Calculated properties

ordered MgAl₁.₅Ga₀.₅GeN₄ (space group Cm, no. 8) by DFT-HSE06 (remark: doubtful: it includes the strain energy of another functional's geometry) -> energy of mixing from MgGa2GeN4 and MgAl2GeN4 in the Amm2 structure 1.130 meV/atom